{"compound": "fcc iridium", "method": "PBE", "DOS within ~0.2 eV of EF [states/eV per atom]": 0.942, "mean carrier speed at the Fermi energy [10⁵ m/s]": 7.738}